Simulation summary

According to r2SCAN+D3(BJ), Al2TeSe (P-6m2) has a directional harmonic mean hole mass ⟨1/m_h*⟩⁻¹ of 0.426 mₑ.
According to LDA, CoRh2Ge (I4/mmm, No. 139) has a net magnetization of 0.48 μB per atom.
According to HSE06, MnCo2Sn (Fm-3m) (+2% uniaxial strain along [110]) has a theoretical E_g of 0.00 eV.
According to SevenNet-l3i5 (machine-learned potential), Ba7Bi3S2 (I4/mmm) has a bulk modulus B_0 of 30 GPa.
At the PET-MAD-S 1.6 (machine-learned potential) level, AgLiB2S4 (I-4, No. 82) shows a lowest optical-branch frequency at the BZ center (negative for an imaginary mode) of 82.63 cm-1.
At the PBEsol level, ScNaTe2 (P63/mmc, No. 194) shows a bulk modulus B_0 of 35 GPa.
At the r2SCAN level, Ba2BiVN4 (P4mm) (at 8 GPa) shows a theoretical E_g of 0.00 eV.
At the SevenNet-l3i5 (machine-learned potential) level, SnV (P6/mmm, No. 191) (+2% (10-10) biaxial strain) shows a strain-induced change in total energy of 8.418 meV/atom and an average in-plane stress (tensile positive) of 3.364 GPa.
According to r2SCAN+rVV10, NiPtCoSi3 (Pmm2, No. 25) has a V/N of 13.4 Å³ per atom.
At the LDA level, IrZnF6 (R-3, No. 148) (remark: doubtful: the smearing may have much effect on the result) shows a net magnetization of 0.11 μB per atom.
At the rev-vdW-DF2 level, Ni2PtAl5 (I4/mmm, No. 139) shows a density of electronic states g(E) within roughly 0.2 eV on either side of the Fermi level of 0.268 states/eV per atom.
At the HSE06 level, Zn2Ba2PAsO (Cm, No. 8) shows a m_e* of 0.30 mₑ.
At the r2SCAN level, MgCdSi2As4 (I-4) shows a V/N of 23.6 Å³ per atom.
At the r2SCAN+rVV10+SOC level, Sn3PdSr (I4mm, No. 107) shows a density of electronic states g(E) within roughly 0.2 eV on either side of the Fermi level of 0.310 states/eV per atom.
According to r2SCAN+rVV10, AgPt7 (Fm-3m, No. 225) has a V/N of 15.2 Å³ per atom.
At the LDA level, CB4Cl6O (R3m, No. 160) shows an enthalpy of formation of -0.79 eV per atom.
At the MACE-MPA-0 (machine-learned potential) level, La2CdZnAs2O2 (P-4m2) shows a lowest optical-branch frequency at the BZ center (negative for an imaginary mode) of 51.83 cm-1.
According to LDA+U, Pb2ZnFeO6 (R3, No. 146) (uniaxial strain ∥ [0001]: +3%) has a density of electronic states g(E) within roughly 0.2 eV on either side of the Fermi level of 0.416 states/eV per atom, a near-E_F spin polarization of 17.60 % and a maximum local spin moment of 3.539 μB.
At the MS-PBEl level, CuYO3 (R-3c, No. 167) (+1.6% (0001) biaxial strain) shows a density of electronic states g(E) within roughly 0.2 eV on either side of the Fermi level of 0.243 states/eV per atom.
According to LDA, CaCsSbCl6 (P312, No. 149) has a V/N of 33.2 Å³ per atom.
At the r2SCAN+rVV10 level, ordered NbBr3.5Cl0.5 (Cm, No. 8) shows a calculated density of 4.602 g/cm^3, a mean nearest-neighbor separation of 2.513 Å, an a-axis lattice constant of 12.29 Å, a unit-cell parameter b of 7.104 Å, a c-axis lattice parameter of 8.638 Å and a β (conventional cell) of 131.7 degrees.
At the HSE06+D3 level, YLuCl2Br4 (C2) (+1.5% biaxial strain in the (001) plane, other dimensions held) shows a theoretical direct gap E_g,dir of 5.535 eV, a strain-induced change in total energy of 2.031 meV/atom and an average in-plane stress (tensile positive) of 0.564 GPa.
According to PBEsol, AgTi (Pm-3m, No. 221) has a density of electronic states g(E) within roughly 0.2 eV on either side of the Fermi level of 0.964 states/eV per atom, an avg. Fermi velocity v_F of 2.876 10⁵ m/s, a near-E_F spin polarization of -0.65 %, a maximum local spin moment of 0.738 μB and a relative energy E_rel (reference: P4/mmm structure) of 71.45 meV/atom.
At the PBEsol level, VP4 (C2/c, No. 15) (+1% (100) biaxial strain) shows a density of electronic states g(E) within roughly 0.2 eV on either side of the Fermi level of 0.459 states/eV per atom, a strain-induced change in total energy of 2.287 meV/atom and an average in-plane stress (tensile positive) of 2.376 GPa.